Computed values

| Crystal | System | Functional | Remark | Transition level above valence band of monolayer WSe2 (0/-1) [eV] |
|---|---|---|---|---|
| a Se vacancy with added F near the interface of amorphous HfO2 on monolayer WSe2 | 1.6 Å into the monolayer WSe2 from interface 1 | HISS | one site in one model; one charge is only metastable; includes a wider rearrangement of the stack; its depth differs with its charge; the same calculation in HSE06 missed its lab check | -0.09 |